DFT results

zinc-blende SiGe (F-43m), interstitial Co, an ordered alloy, charge 0, spin 3/2, about Td symmetry, nucleus: Ge with 4 Si at 2.40 to 2.43 Å and 1 Co at 2.80 Å, 2.8 Å from the atom with the most spin, mean of 6 alike by HSE (remark: the isotropic part lacks core polarization) → smallest-magnitude principal value of the ⁷³Ge hyperfine tensor -6.35 MHz, principal HFCC A(⁷³Ge), intermediate in magnitude -6.61 MHz, principal component of A(⁷³Ge) with the largest absolute value -6.71 MHz
diamond-cubic Ge (No. 227), point defect Mn<sub>i</sub>, at the measured lattice, charge +2, spin 5/2, about Td symmetry, nucleus: Ge with 4 Ge at 2.44 to 2.45 Å, 5.02 Å from the atom with the most spin, mean of 4 alike by HSE (remark: the isotropic part lacks core polarization) → smallest-magnitude principal value of the ⁷³Ge hyperfine tensor -0.96 MHz, principal HFCC A(⁷³Ge), intermediate in magnitude -0.96 MHz, principal component of A(⁷³Ge) with the largest absolute value -1.56 MHz